Q: What does PBEsol on HSE06 geometries give for the point defect Pd_Al in corundum (alumina) (charge -2, spin 1/2, about C1 symmetry, nucleus: Al with 6 O at 1.82 to 2.07 Å, 2.8 Å from the atom with the most spin)?
A: The aluminum-27 nuclear quadrupole coupling eQV_zz/h is -3.24 MHz and the Voronoi atomic spin population ρ is 0.000 electrons.

Task: estimate the DFT-HSE06 result for the (Be_Al–V_N) defect complex in wurtzite aluminum nitride (P63mc, No. 186) (charge +1, spin 1/2, about Cs symmetry, nucleus: Al with 3 N at 1.84 to 1.85 Å, with the most spin, mean of 2 alike).
Answer: aluminum-27 nuclear quadrupole coupling eQV_zz/h 21.5 MHz, asymmetry parameter of the electric-field-gradient (EFG) tensor 0.12, Voronoi atomic spin population ρ 0.245 electrons, N_s↑ − N_s↓ in the atom's PAW sphere 0.011 electrons, p-orbital spin population in the atom's PAW sphere 0.036 electrons and d-projected spin magnetization within the atom's PAW sphere 0.008 electrons